First-principles data

NF3 on alpha-cristobalite SiO2(101) bearing 4.9 surface Si-CH3 groups per nm², molecular adsorption, coverage 0.61 nm⁻²
functional: r2SCAN+rVV10
remark: at best metastable, as a reacted form is lower in r2SCAN+rVV10
shortest nonbonded N···H distance between adsorbate N and surface H: 2.66 Å
largest F-N bond length change upon adsorption: 0.005 Å

N2O adsorbed on θ-TaN(0001), with a full layer of NH in the places of the next N, coverage 1.12 per nm², intact
functional: r2SCAN+rVV10
remark: an idealized termination; at best metastable, as a reacted form is lower in r2SCAN+rVV10
shortest nonbonded N···H distance between adsorbate N and surface H: 2.44 Å
largest N-O bond length change upon adsorption: 0.001 Å
largest change in N–N bond distance upon adsorption: 0.000 Å